DFT (r2SCAN) run on diamond cubic elemental silicon (Fd3̄m), Si self-interstitial, charge -1, C2v symmetry, atom: the defect's Si, with 5 Si as neighbours finished: Einstein wavenumber ν̃_E in the stiffest direction with the remaining atoms held fixed = 380 1/cm, middle principal Einstein frequency of the atom with the rest of the lattice held fixed = 245 1/cm, lowest principal Einstein frequency of the atom with the rest of the lattice held fixed = 217 1/cm
DFT (r2SCAN) run on baddeleyite-type hafnium(IV) oxide, defect pair of a substitutional Ca impurity at the Hf site and a substitutional N impurity at the O site, charge 0, at a 3-fold site of O, C1 symmetry, atom: the defect's N, with 1 O, 2 Hf and 1 Ca as neighbours finished: Einstein wavenumber ν̃_E in the stiffest direction with the remaining atoms held fixed = 753 1/cm, middle principal Einstein frequency of the atom with the rest of the lattice held fixed = 472 1/cm, lowest principal Einstein frequency of the atom with the rest of the lattice held fixed = 386 1/cm
DFT (r2SCAN) run on alpha-quartz SiO2 (P3221), interstitial F next to interstitial H, charge 0, C1 symmetry, atom: the defect's F, with 1 Si as neighbours finished: Einstein wavenumber ν̃_E in the stiffest direction with the remaining atoms held fixed = 705 1/cm, middle principal Einstein frequency of the atom with the rest of the lattice held fixed = 288 1/cm, lowest principal Einstein frequency of the atom with the rest of the lattice held fixed = 267 1/cm
DFT (r2SCAN) run on 4H-carborundum, defect pair of C on the Si site and a substitutional F impurity at the C site, 4H polytype, charge -1, Cs symmetry, atom: the defect's C, with 3 C as neighbours finished: Einstein wavenumber ν̃_E in the stiffest direction with the remaining atoms held fixed = 750 1/cm, middle principal Einstein frequency of the atom with the rest of the lattice held fixed = 722 1/cm, lowest principal Einstein frequency of the atom with the rest of the lattice held fixed = 490 1/cm